{"formula": "Nb2PdSi2", "sg": "C2/m, no. 12", "xc": "r2SCAN", "mean Bader charge (Nb) [e]": 1.01, "mean Bader charge (Pd) [e]": -1.16, "mean Bader charge (Si) [e]": -0.43}
{"formula": "Y3RhPt2ZnSn2", "sg": "Amm2, no. 38", "case": "Mössbauer hyperfine parameters of 119Sn", "xc": "r2SCAN", "isomer shift against CaSnO3 or SnO2 (Sn) [mm/s]": 1.71, "quadrupole splitting (Sn) [mm/s]": 0.39, "field gradient Vzz (Sn) [×10²¹ V/m²]": -4.47, "field gradient's asymmetry (Sn)": 0.55}
{"formula": "Co4NiGa5", "sg": "P4/mmm, no. 123", "xc": "r2SCAN", "states at the Fermi level [per eV per atom]": 0.34}
{"formula": "Sc2NiSi3", "sg": "Fmmm, no. 69", "xc": "r2SCAN", "electrons per atom (filled shells, Sc 3d)": 1.9, "band centre from the Fermi level (filled shells, Sc 3d) [eV]": -2.21, "electrons per atom (filled shells, Ni 3d)": 8.9, "band centre from the Fermi level (filled shells, Ni 3d) [eV]": -2.37, "electrons per atom (filled shells, Si 3p)": 3.2, "band centre from the Fermi level (filled shells, Si 3p) [eV]": -3.81}